First-principles data

At the MACE-MPA-0 (machine-learned potential) level, cubic NbMn2Ga intermetallic [Fm-3m] shows a vL (polycrystal) of 6.057 km s⁻¹, a transverse wave speed cT in a polycrystalline solid of 3.357 km s⁻¹ and a θD from elastic constants of 459.8 K.
At the MACE-MPA-0 (machine-learned potential) level, cubic cesium thallium chromium fluoride Cs2TlCrF6 [Fm-3m] shows a vL (polycrystal) of 3.042 km s⁻¹, a transverse wave speed cT in a polycrystalline solid of 1.634 km s⁻¹ and a θD from elastic constants of 196.5 K.
At the DFT-PBEsol level, orthorhombic CsMg3ZnPAs2 [Pmm2] shows a vL (polycrystal) of 3.800 km s⁻¹, a transverse wave speed cT in a polycrystalline solid of 2.128 km s⁻¹ and a θD from elastic constants of 242.3 K.
At the PET-OMat-S (machine-learned potential) level, cubic MoCr4Al intermetallic [F-43m] shows a vL (polycrystal) of 6.980 km s⁻¹, a transverse wave speed cT in a polycrystalline solid of 3.590 km s⁻¹ and a θD from elastic constants of 510.3 K.
According to MACE-MPA-0 (machine-learned potential), cubic NbWMn2 intermetallic [Fm-3m] has a vL (polycrystal) of 5.749 km s⁻¹, a transverse wave speed cT in a polycrystalline solid of 2.751 km s⁻¹ and a θD from elastic constants of 382.1 K.
At the PET-OMat-S (machine-learned potential) level, Sr3SnS [Pm-3m] shows a vL (polycrystal) of 3.794 km s⁻¹, a transverse wave speed cT in a polycrystalline solid of 2.276 km s⁻¹ and a θD from elastic constants of 226.4 K.
According to hybrid DFT (HSE06), cubic CuSn2 intermetallic [Fm-3m] has a vL (polycrystal) of 3.332 km s⁻¹, a transverse wave speed cT in a polycrystalline solid of 1.266 km s⁻¹ and a θD from elastic constants of 151.6 K.
At the PET-OMAD-S (machine-learned potential) level, cubic Zr6AgSn intermetallic [Pm-3] shows a vL (polycrystal) of 4.468 km s⁻¹, a transverse wave speed cT in a polycrystalline solid of 2.266 km s⁻¹ and a θD from elastic constants of 274.0 K.